Simulation summary

Ba2Cu2AsP in P-6m2; r2SCAN; L* value: 71; colour parameter a*: -1; colour coordinate b*: 5; CIE 1976 a,b chroma: 5
CaPtBi in P6_3mc; r2SCAN; reflectivity at 450 nm: 45 %; reflectivity at 550 nm: 37 %; reflectivity at 633 nm: 36 %; reflectivity at 650 nm: 38 %
La2BiAs in P6_3/mmc; r2SCAN+rVV10; size of the Bi NMR quadrupolar coupling CQ: 5.26 MHz; highest-frequency Bi NQR line: 0.877 MHz; Vzz at the As nucleus: -0.23 ×10²¹ V/m²; EFG asymmetry parameter η at the As site: 0.00; size of the As NMR quadrupolar coupling CQ: 1.72 MHz; highest-frequency As NQR line: 0.859 MHz
NaAgPbCl4 in Imma; r2SCAN+rVV10; average Bader charge of Na: 0.88 e; average Bader charge of Ag: 0.61 e; average Bader charge of Pb: 1.31 e; average Bader charge of Cl: -0.70 e